Computed values

vacancy-ordered double perovskite cesium tin(IV) iodide
functional: HSE06
calculated VBM–CBM gap: 1.0 eV

TiTaSi₄ (F222, #22), uniaxially strained by -0.8% along [100]
functional: PBE
calculated VBM–CBM gap: 0.0 eV